First-principles data

TiPtCuAl (space group F-43m), neutral Ti_Pt, 32-atom supercell / DFT-r2SCAN / mean radial displacement of the defect's first coordination shell (positive outward): 0.024 Å / largest host-atom relaxation distance: 0.117 Å
MnIrCoAl (space group F-43m), neutral v_Ir, 32-atom supercell / DFT-PBEsol / mean radial displacement of the defect's first coordination shell (positive outward): -0.150 Å / largest host-atom relaxation distance: 0.190 Å